Calculated properties

crystal & space group & theory & transverse speed of sound in a polycrystal [km/s] & elastic Debye temperature [K] \\
\hline
Li6H5F & C2/m & PET-OMAD-S (machine-learned potential) & 6.192 & 1016 \\